TaNb$_3$O$_8$ (space group No. 65), (010) facet, 3.5-Å-thick slab
functional: RPBE
work function: 5.17 eV

TaPbS$_2$ (space group No. 194), (11-20) facet, 8.2-Å-thick slab
functional: r2SCAN+rVV10
remark: doubtful: it includes the strain energy of another functional's geometry
surface energy: 1.37 J/m2

Ba2SnPbTi4O12 (space group Amm2)
functional: GGA-PBE
volume: 14.4 Å³/atom

TiWCP (space group No. 160), (11-20) facet, 4.7-Å-thick slab
functional: GGA-PBE
work function: 4.08 eV

NaLi$_3$F$_4$ (space group No. 221)
functional: GGA-PBE
density: 2.528 g/cm³
mean distance to the nearest neighbour: 2.143 Å
lattice constant a: 4.285 Å
mean distance from Li to its 6 nearest neighbours: 2.143 Å
mean distance from Na to its 6 nearest neighbours: 2.143 Å

CdMnSeTe (space group No. 160)
functional: PET-OMat-S (machine-learned potential)
remark: not the ground state
bulk modulus: 40 GPa

Mg$_3$CdO$_4$ (space group No. 12)
functional: GGA-PBE
theoretical band gap: 2.17 eV

Ta5Nb (space group P2/m), (100) surface, 8.5 Å film
functional: GGA-PBE
remark: doubtful: it includes the strain energy of another functional's geometry
surface energy: 2.74 J/m2

CdAlGaS$_4$ (space group No. 3), Sb-on-Cd substitution (site 2 of 2), 1 of 4 replaced
functional: MACE-MPA-0 (machine-learned potential)
substitution energy: 2.21 eV

ZrTiSi$_2$ (space group No. 26)
functional: PW91
remark: doubtful: it includes the strain energy of another functional's geometry
energy of formation: -0.79 eV/atom

L12 Fe$_3$Pt (space group No. 221)
functional: GGA-PBEsol
density of states within about 0.2 eV of the Fermi level: 1.158 states/eV per atom
mean Fermi velocity: 3.181 10⁵ m/s
spin polarisation near the Fermi level: -36.70 %
largest spin moment on one atom: 2.577 μB
experiment: ordered moment 2.7 μB (ordered fcc, for Fe)

NiAgIn$_4$ (space group No. 97)
functional: GGA-PBE
lowest optical phonon at the zone centre (negative if imaginary): 52.13 cm⁻¹